vdW-DF run on MgNbRuAl in F-43m, No. 216 finished: Hill-averaged Poisson ratio = 0.317, v_L (polycrystal) = 5.967 km/s, isotropic aggregate V_S = 3.091 km/s, θ_D from the mean sound velocity = 406.8 K